DFT results

CdTe in F$\bar{4}$3m, in tension along [211], other stresses relaxed by r2SCAN → shortest Cd-Te distance (among the unstrained crystal's neighbours, at the highest stress) 2.82 Å, longest Cd-Te distance (among the unstrained crystal's neighbours, at the highest stress) 3.16 Å